DFT results

ωB97M-V//ωB97X-D3(BJ) predicts that the product complex of the gas-phase ligand exchange Ta(CH3)2F3 + Al(CH3)3 → Ta(CH3)3F2 + Al(CH3)2F (singlet) (remark: not checked against measurements) has an enthalpy at 298 K relative to the separated reactants of -115.4 kJ/mol.